## orthorhombic ordered Sc4As0.5P0.5Bi3 [Immm], +1% biaxial strain in the (100) plane
SevenNet-l3i5 (machine-learned potential) results
ΔE vs. the undeformed cell: 1.412 meV atom⁻¹
average of the two in-plane principal stresses (tension taken as positive): 0.877 GPa

## monoclinic C6F4Cl2 [P21/c]
PET-MAD-S 1.6+D3(BJ) (machine-learned potential) results
shear modulus (VRH average): 4.11 GPa
Young's modulus E in the Hill approximation: 10.78 GPa
Poisson's ratio νH in the Hill approximation: 0.311

## cubic CoIr3 [Pm-3m]
HSE03 results
electronic DOS in a window of about ±0.2 eV centered on the Fermi energy: 0.877 states/eV per atom
average vF: 5.751 10⁵ m/s

## rhombohedral Na4HgP2 [R-3m], +1.5% uniaxial strain along [0001], other dimensions held
PBEsol+D3(BJ) results
me*: 0.21 m0

## rhombohedral ordered Hg0.25Zn0.75S0.25Te0.75 [R3m]
PBE0-1/3 results
calculated band gap Eg: 1.71 eV

## hexagonal Sb2Te [P-3m1]
HSE06+D3(BJ) results
mean atomic volume: 29.6 Å³/atom

## tetragonal HgVC4N4S4 [I-4]
MS-B86bl results
remark: doubtful: it includes the strain energy of another functional's geometry
ΔEf: 0.15 eV per atom

## L12 Fe3Ga, +2% uniaxial strain along [110], other dimensions held
r2SCAN results
magnetization M: 1.83 μB/atom

## cubic LiCu3 [Pm-3m]
OFR2 results
ΔEf: -0.01 eV per atom

## rhombohedral BaMgAgGa [R3m], +3.6% uniaxial strain along [0001]
N12 results
mean atomic volume: 28.3 Å³/atom

## LaPdCuLi [R3m]
RPA@r2SCAN results
ΔEf: -0.37 eV per atom

## tetragonal ordered Sr2Zn0.5Cd0.5Ge2OS6 [P-4]
r2SCAN results
second-order elastic constant C33: 83.83 GPa
second-order elastic constant C44: 18.00 GPa
Poisson's ratio νH in the Hill approximation: 0.298
longitudinal sound speed in the polycrystalline material: 4.599 km s⁻¹
vt (polycrystal): 2.467 km s⁻¹
Debye temperature from elastic constants: 285.7 K